Q: What does transition-state theory on rev-vdW-DF2//r2SCAN+rVV10 (no better than guessing on published processes) give for the initial uptake of Mo(CO)6 with no inhibitor on pristine TiN(100) against an amorphous SiO2 surface carrying 4.1 OH groups per nm² (precursor at 10 Pa) (remark: this method missed its lab check on sticking probabilities; first steps on ideal surfaces, not a film's selectivity; one patch of a glass that a learned potential made; the limits are for a further step that takes 1 s or no time; the slab has a lower form; this approach missed its lab check on selectivity; uptake on TiN(100) may be too high)?
A: The lower limit of lg(r_TiN(100)/r_SiO2) at 250 °C is 7.5, the lower limit of lg(r_TiN(100)/r_SiO2) at 350 °C is 3.9, the upper limit of the common logarithm of the ratio of the uptake rate on the (100) surface of TiN to that on SiO2 at 250 °C is 9.5 and the upper limit of the common logarithm of the ratio of the uptake rate on the (100) surface of TiN to that on SiO2 at 350 °C is 7.8.